Relaxed structures from a DFT study of Ca on B's site in Al7BN8 (Cm)

They can include metastable forms and reference structures, such as a clean host or a free molecule. Learned potentials proposed many of the starting structures, and made any amorphous part.

A periodic cell (Al42B5CaN48, charge -1), relaxed in DD-RSH-CAM with forces of up to 0.10 eV/Å left:
96
Lattice="9.7657 0 0.0055 4.8829 -9.1373 0.0027 -0.0177 0 -10.5579" pbc="T T T"
Al 0.018 -0.001 -10.55
Al 5.004 -6.08 -10.54
N 12.901 -6.089 -10.539
Al 9.887 -3.059 -10.537
N 8.019 -3.05 -10.542
N 3.114 -0.001 -10.507
Al 5.004 -0.001 -10.544
N 10.42 -7.592 -9.701
Al 12.265 -7.588 -9.68
Al 7.381 -7.541 -9.727
Al 2.499 -1.598 -9.73
Al 7.382 -1.551 -9.684
N 5.538 -1.548 -9.704
N 5.486 -7.624 -9.631
Al 2.487 -4.62 -9.636
N 10.367 -4.599 -9.621
N 5.484 -4.54 -9.623
Al 7.37 -4.519 -9.633
N 10.37 -1.515 -9.629
N 8.108 -7.23 -8.087
N 3.226 -1.909 -8.09
Al 4.836 -7.584 -7.864
Al 9.915 -7.525 -7.92
Al 5.033 -1.616 -7.922
Al 9.719 -1.555 -7.863
N 12.698 -7.48 -7.812
N 3.023 -4.808 -7.786
Al 4.932 -4.589 -7.849
Al 9.815 -4.551 -7.845
N 7.907 -4.331 -7.782
N 7.815 -1.658 -7.815
N 5.539 -6.105 -7.002
N 10.607 -6.056 -6.986
B 12.206 -6.097 -7.012
Al 7.386 -5.966 -7.014
Al 2.503 -3.173 -7.017
N 5.725 -3.085 -6.99
B 7.324 -3.042 -7.014
N 10.422 -3.034 -7
N 0.367 -0.001 -7.019
Ca 2.629 0 -7.038
N 5.404 -0.002 -6.992
Al 7.345 -0.001 -6.967
N 12.765 -6.101 -5.391
N 7.883 -3.038 -5.394
Al 4.891 -6.103 -5.28
N 7.998 -6.103 -5.26
Al 9.886 -6.089 -5.252
Al 5.003 -3.051 -5.256
N 3.116 -3.037 -5.263
Al 9.774 -3.036 -5.277
Al 0.009 -0.001 -5.234
N 7.902 -0.001 -5.204
Al 4.94 -0.001 -5.146
N 3.131 -0.001 -4.853
N 5.501 -4.6 -4.365
Al 7.383 -4.589 -4.378
Al 2.5 -4.55 -4.381
N 10.384 -4.539 -4.362
N 5.479 -7.6 -4.343
N 10.412 -7.587 -4.317
Al 12.261 -7.62 -4.331
N 5.529 -1.553 -4.32
Al 7.378 -1.52 -4.333
N 10.363 -1.539 -4.34
Al 7.377 -7.554 -4.245
Al 2.495 -1.585 -4.247
Al 4.962 -7.625 -2.562
Al 9.842 -7.583 -2.558
Al 4.964 -4.565 -2.589
Al 9.847 -4.575 -2.587
Al 4.959 -1.556 -2.562
Al 9.845 -1.514 -2.559
N 12.815 -7.748 -2.493
N 7.931 -4.673 -2.546
N 3.049 -4.466 -2.549
N 7.933 -1.391 -2.495
N 7.923 -7.421 -2.437
N 3.041 -1.718 -2.44
N 5.708 -6.082 -1.735
B 7.363 -6.064 -1.709
N 10.442 -6.072 -1.708
Al 12.277 -6.088 -1.7
B 2.48 -3.075 -1.712
N 5.559 -3.067 -1.711
Al 7.394 -3.05 -1.703
N 10.591 -3.057 -1.732
N 0.686 -0.001 -1.714
Al 2.524 -0.001 -1.698
N 5.708 -0.001 -1.745
B 7.357 -0.001 -1.717
N 7.865 -6.022 -0.19
N 2.982 -3.117 -0.193
N 7.905 -0.001 -0.134
Al 9.764 -6.084 0
Al 4.882 -3.056 -0.003

A periodic cell (Al42B5CaN48, net moment 1 μB), relaxed in DD-RSH-CAM:
96
Lattice="9.7657 0 0.0055 4.8829 -9.1373 0.0027 -0.0177 0 -10.5579" pbc="T T T"
Al 0.015 -0.001 -10.555
Al 5.01 -6.074 -10.547
N 12.908 -6.097 -10.537
Al 9.893 -3.066 -10.544
N 8.025 -3.042 -10.54
N 3.114 -0.001 -10.505
Al 5.003 -0.001 -10.547
N 10.413 -7.591 -9.697
Al 12.254 -7.595 -9.697
Al 7.39 -7.539 -9.734
Al 2.507 -1.6 -9.736
N 5.529 -1.548 -9.7
Al 7.369 -1.545 -9.7
N 5.491 -7.626 -9.628
Al 2.49 -4.625 -9.64
N 10.37 -4.599 -9.617
N 5.487 -4.541 -9.62
Al 7.373 -4.515 -9.636
N 10.374 -1.512 -9.624
N 8.091 -7.245 -8.076
N 3.209 -1.895 -8.078
Al 4.807 -7.502 -7.91
Al 9.9 -7.523 -7.921
Al 5.018 -1.616 -7.924
Al 9.686 -1.636 -7.907
N 12.698 -7.503 -7.811
N 3.029 -4.813 -7.784
Al 4.939 -4.577 -7.847
Al 9.822 -4.563 -7.844
N 7.912 -4.327 -7.78
N 7.812 -1.638 -7.814
Ca 2.597 -0.001 -7.054
N 5.542 -6.102 -6.997
N 10.613 -6.062 -6.985
B 12.206 -6.086 -6.995
Al 7.391 -5.962 -7.009
Al 2.509 -3.178 -7.012
N 5.729 -3.078 -6.989
B 7.322 -3.052 -6.999
N 10.425 -3.036 -6.995
N 0.26 -0.001 -7.01
N 5.379 -0.001 -6.994
Al 7.287 -0.002 -6.974
N 12.766 -6.101 -5.394
N 7.883 -3.038 -5.396
Al 4.89 -6.095 -5.273
N 8.002 -6.101 -5.26
N 3.12 -3.038 -5.263
Al 5.005 -3.049 -5.252
Al 9.773 -3.045 -5.271
Al 9.887 -6.091 -5.249
N 7.923 -0.001 -5.234
Al 0.012 -0.001 -5.133
Al 4.915 -0.001 -5.149
N 3.099 -0.001 -4.886
N 5.505 -4.598 -4.365
Al 7.385 -4.591 -4.373
Al 2.503 -4.548 -4.376
N 10.388 -4.542 -4.362
N 5.486 -7.59 -4.335
N 10.41 -7.597 -4.323
Al 12.258 -7.617 -4.337
N 5.527 -1.542 -4.326
Al 7.376 -1.523 -4.339
N 10.37 -1.549 -4.333
Al 7.387 -7.548 -4.241
Al 2.504 -1.592 -4.243
Al 9.849 -7.585 -2.556
Al 4.968 -4.562 -2.588
Al 9.85 -4.577 -2.585
Al 4.967 -1.555 -2.559
N 12.818 -7.75 -2.503
Al 4.965 -7.618 -2.549
N 7.936 -4.675 -2.545
N 3.054 -4.465 -2.548
Al 9.848 -1.521 -2.546
N 7.936 -1.39 -2.506
N 7.93 -7.425 -2.437
N 3.047 -1.715 -2.439
N 5.715 -6.08 -1.735
B 7.371 -6.064 -1.708
N 10.448 -6.074 -1.71
Al 12.282 -6.087 -1.702
B 2.488 -3.076 -1.711
N 5.565 -3.065 -1.713
Al 7.399 -3.052 -1.705
N 10.598 -3.058 -1.732
N 0.687 -0.001 -1.714
Al 2.526 -0.001 -1.697
N 5.713 -0.001 -1.745
B 7.359 -0.002 -1.726
N 7.87 -6.021 -0.188
N 2.987 -3.119 -0.19
N 7.906 -0.001 -0.141
Al 9.77 -6.081 -0.005
Al 4.887 -3.058 -0.008

A periodic cell (Al42B5CaN48, charge +1), relaxed in DD-RSH-CAM with forces of up to 0.22 eV/Å left:
96
Lattice="9.7657 0 0.0055 4.8829 -9.1373 0.0027 -0.0177 0 -10.5579" pbc="T T T"
Al 4.872 -9.12 -10.525
N 7.992 -9.099 -10.522
Al 5.012 -6.074 -10.536
N 12.913 -6.078 -10.525
Al 4.881 -3.069 -10.541
Al 9.867 -3.062 -10.528
N 8.004 -3.024 -10.531
Al 5.01 -0.001 -10.528
Al 2.424 -1.536 -9.972
Al 7.413 -7.461 -9.792
N 10.414 -7.582 -9.728
Al 12.238 -7.569 -9.692
N 5.52 -7.622 -9.606
Al 2.482 -4.618 -9.613
N 10.366 -4.59 -9.623
N 5.509 -4.548 -9.615
Al 7.389 -4.508 -9.626
N 5.414 -1.557 -9.604
Al 7.312 -1.557 -9.649
N 10.405 -1.502 -9.59
N 8.187 -7.098 -8.174
Al 4.726 -7.473 -7.904
Al 9.976 -7.497 -7.926
Al 9.648 -1.593 -7.853
N 12.669 -7.341 -7.844
N 3.054 -4.665 -7.787
Al 4.963 -4.561 -7.838
Al 9.831 -4.528 -7.841
N 7.927 -4.293 -7.781
N 7.785 -1.69 -7.821
Al 5.154 -1.501 -7.744
Ca 7.079 -8.826 -7.364
Al 7.409 -5.908 -7.051
N 3.367 -1.49 -7.122
N 4.901 -9.097 -7.044
Al 12.443 -9.083 -6.965
N 10.546 -9.032 -7.03
N 5.557 -6.11 -6.998
B 12.18 -6.062 -7.008
N 10.619 -6.003 -6.977
N 5.743 -3.092 -6.957
B 7.326 -3.037 -7.019
N 10.444 -3.002 -6.982
Al 2.516 -3.131 -6.837
N 3.237 -0.59 -5.679
N 12.746 -6.163 -5.362
N 7.898 -3.041 -5.38
Al 4.87 -6.12 -5.281
N 7.999 -6.098 -5.296
Al 9.884 -6.115 -5.262
Al 9.775 -3.06 -5.259
Al 5.021 -0.089 -5.325
Al 4.986 -3.1 -5.23
Al 9.727 -0.037 -5.203
N 3.123 -3.242 -5.129
N 7.888 -0.026 -5.139
N 10.308 -7.675 -4.353
N 5.522 -7.648 -4.362
Al 7.382 -4.564 -4.388
Al 12.195 -7.669 -4.319
Al 12.227 -4.667 -4.296
N 5.515 -4.648 -4.344
N 10.354 -4.581 -4.339
Al 2.509 -1.719 -4.346
N 5.519 -1.579 -4.323
Al 7.363 -1.544 -4.314
N 10.392 -1.549 -4.343
Al 7.321 -7.37 -4.217
Al 4.944 -7.642 -2.557
Al 9.856 -7.627 -2.564
Al 4.954 -4.563 -2.578
Al 9.828 -4.596 -2.573
Al 4.966 -1.56 -2.57
Al 9.849 -1.52 -2.56
N 12.799 -7.751 -2.488
N 7.947 -7.507 -2.51
N 7.909 -4.684 -2.548
N 3.033 -4.469 -2.483
N 3.041 -1.673 -2.499
N 7.938 -1.4 -2.48
Al 7.388 -9.135 -1.74
N 5.711 -6.091 -1.743
N 10.433 -6.099 -1.724
Al 12.267 -6.103 -1.671
B 7.331 -5.978 -1.716
B 2.454 -3.111 -1.745
N 5.549 -3.065 -1.695
N 10.598 -3.062 -1.72
Al 7.385 -3.042 -1.694
N 0.671 -0.007 -1.689
N 5.716 -0.029 -1.726
B 7.351 -0.027 -1.709
N 7.872 -5.987 -0.253
N 3.001 -3.102 -0.145
N 7.882 -0.013 -0.095
Al 9.771 -6.075 -0.009

A periodic cell (Al42B5CaN48, charge +1, net moment 2 μB), relaxed in HSE06 with forces of up to 0.14 eV/Å left:
96
Lattice="9.7657 0 0.0055 4.8829 -9.1373 0.0027 -0.0177 0 -10.5579" pbc="T T T"
Al 0.006 -0.013 -10.555
Al 5.002 -0.01 -10.552
Al 5.005 -6.072 -10.542
N 12.907 -6.099 -10.539
Al 9.898 -3.065 -10.544
N 8.029 -3.043 -10.542
N 3.113 -0.009 -10.501
Al 7.355 -7.558 -9.813
N 10.398 -7.587 -9.696
Al 12.254 -7.596 -9.712
Al 2.5 -1.607 -9.732
N 5.528 -1.551 -9.695
Al 7.372 -1.548 -9.7
N 5.491 -7.636 -9.616
Al 2.496 -4.623 -9.639
N 10.376 -4.599 -9.614
N 5.488 -4.541 -9.618
Al 7.369 -4.504 -9.642
N 10.373 -1.513 -9.62
N 8.131 -7.174 -8.114
N 3.195 -1.868 -8.057
Al 4.779 -7.518 -7.903
Al 10.019 -7.537 -7.904
Al 4.931 -4.583 -7.85
Al 5.016 -1.626 -7.923
Al 9.691 -1.625 -7.899
N 12.662 -7.505 -7.814
N 3.029 -4.818 -7.78
Al 9.839 -4.545 -7.843
N 7.925 -4.331 -7.792
N 7.804 -1.651 -7.809
Ca 7.485 -9.108 -7.082
N 5.145 -9.136 -7.005
N 5.541 -6.121 -6.998
B 12.208 -6.079 -6.984
N 10.608 -6.049 -6.976
Al 7.364 -5.893 -6.963
Al 2.507 -3.175 -7.004
N 5.73 -3.089 -6.988
B 7.319 -3.047 -6.99
N 10.427 -3.027 -6.988
N 5.367 -0.006 -6.993
Al 7.297 -0.019 -6.966
N 12.759 -6.107 -5.399
N 7.877 -3.053 -5.4
Al 4.883 -6.104 -5.263
N 8.001 -6.112 -5.259
N 3.12 -3.041 -5.261
Al 9.769 -3.048 -5.266
Al 9.888 -6.093 -5.238
Al 5.003 -3.057 -5.246
N 7.927 -0.008 -5.235
Al 0.028 -0.005 -5.138
Al 4.905 -0.008 -5.146
N 3.076 -0.007 -4.925
N 5.506 -4.608 -4.362
Al 7.384 -4.595 -4.356
Al 2.503 -4.549 -4.373
N 10.385 -4.544 -4.36
N 5.484 -7.593 -4.328
N 10.405 -7.608 -4.325
Al 12.26 -7.622 -4.332
N 10.368 -1.555 -4.332
N 5.527 -1.544 -4.33
Al 7.38 -1.533 -4.336
Al 7.378 -7.557 -4.236
Al 2.499 -1.6 -4.245
Al 9.852 -7.591 -2.553
Al 4.968 -4.569 -2.583
Al 9.855 -4.578 -2.583
Al 4.968 -1.56 -2.56
N 12.815 -7.758 -2.501
Al 4.96 -7.625 -2.543
N 7.937 -4.688 -2.534
N 3.055 -4.466 -2.546
Al 9.848 -1.526 -2.545
N 7.936 -1.39 -2.505
N 7.93 -7.432 -2.429
N 3.05 -1.722 -2.44
N 5.721 -6.089 -1.726
B 7.367 -6.067 -1.718
N 10.449 -6.077 -1.711
Al 12.284 -6.091 -1.709
B 2.488 -3.083 -1.714
N 5.567 -3.071 -1.713
Al 7.401 -3.052 -1.706
N 10.602 -3.061 -1.731
N 0.689 -0.005 -1.707
Al 2.528 -0.02 -1.706
N 5.714 -0.005 -1.744
B 7.357 -0.006 -1.732
N 7.878 -6.017 -0.173
N 2.987 -3.12 -0.189
N 7.896 -0.003 -0.142
Al 9.78 -6.071 -0.011
Al 4.885 -3.06 -0.011

A periodic cell (Al42B5CaN48, charge +1, net moment 2 μB), relaxed in DD-RSH-CAM with forces of up to 0.16 eV/Å left:
96
Lattice="9.7657 0 0.0055 4.8829 -9.1373 0.0027 -0.0177 0 -10.5579" pbc="T T T"
Al 0.005 -0.015 -10.556
Al 5.001 -6.072 -10.543
N 12.905 -6.099 -10.54
Al 9.894 -3.066 -10.544
N 8.026 -3.044 -10.541
N 3.112 -0.008 -10.5
Al 5.002 -0.008 -10.55
Al 7.352 -7.558 -9.818
N 10.4 -7.587 -9.695
Al 12.253 -7.597 -9.715
Al 2.501 -1.607 -9.731
N 5.527 -1.551 -9.696
Al 7.369 -1.55 -9.7
N 5.49 -7.636 -9.618
Al 2.493 -4.624 -9.643
N 10.375 -4.599 -9.615
N 5.486 -4.541 -9.62
Al 7.366 -4.504 -9.644
N 10.373 -1.515 -9.62
N 8.131 -7.175 -8.111
N 3.195 -1.868 -8.056
Al 4.776 -7.512 -7.907
Al 10.029 -7.537 -7.906
Al 4.931 -4.584 -7.852
Al 5.015 -1.628 -7.925
Al 9.69 -1.63 -7.903
N 12.664 -7.509 -7.817
N 3.029 -4.816 -7.782
Al 9.84 -4.544 -7.844
N 7.924 -4.335 -7.793
N 7.809 -1.647 -7.811
Ca 7.495 -9.111 -7.073
N 5.151 -9.135 -7.005
N 5.54 -6.12 -6.997
B 12.207 -6.075 -6.986
N 10.607 -6.049 -6.978
Al 7.36 -5.888 -6.958
Al 2.507 -3.175 -7.005
N 5.728 -3.09 -6.989
B 7.318 -3.048 -6.993
N 10.427 -3.027 -6.988
N 5.366 -0.005 -6.993
Al 7.293 -0.022 -6.965
N 12.76 -6.107 -5.396
N 7.878 -3.053 -5.398
Al 4.882 -6.104 -5.262
N 7.999 -6.111 -5.258
N 3.119 -3.04 -5.262
Al 9.769 -3.047 -5.266
Al 9.888 -6.092 -5.238
Al 5.003 -3.058 -5.246
N 7.928 -0.007 -5.237
Al 0.023 -0.005 -5.132
Al 4.907 -0.008 -5.141
N 3.082 -0.007 -4.919
N 5.506 -4.608 -4.363
Al 7.384 -4.595 -4.354
Al 2.503 -4.548 -4.374
N 10.386 -4.544 -4.361
N 5.486 -7.595 -4.329
N 10.405 -7.605 -4.324
Al 12.258 -7.624 -4.334
N 10.37 -1.554 -4.333
N 5.526 -1.545 -4.329
Al 7.378 -1.53 -4.339
Al 7.38 -7.557 -4.234
Al 2.501 -1.599 -4.244
Al 9.855 -7.589 -2.553
Al 4.969 -4.569 -2.584
Al 9.857 -4.578 -2.584
Al 4.97 -1.562 -2.56
N 12.816 -7.756 -2.503
Al 4.961 -7.626 -2.544
N 7.939 -4.685 -2.534
N 3.057 -4.469 -2.547
Al 9.85 -1.525 -2.546
N 7.937 -1.393 -2.508
N 7.931 -7.434 -2.428
N 3.051 -1.721 -2.44
N 5.719 -6.09 -1.724
B 7.369 -6.069 -1.715
N 10.449 -6.076 -1.711
Al 12.282 -6.091 -1.709
B 2.489 -3.08 -1.711
N 5.568 -3.071 -1.714
Al 7.4 -3.052 -1.705
N 10.599 -3.061 -1.729
N 0.689 -0.005 -1.707
Al 2.526 -0.022 -1.703
N 5.712 -0.005 -1.743
B 7.357 -0.007 -1.732
N 7.88 -6.02 -0.169
N 2.989 -3.118 -0.187
N 7.897 -0.005 -0.14
Al 9.781 -6.072 -0.012
Al 4.886 -3.059 -0.013
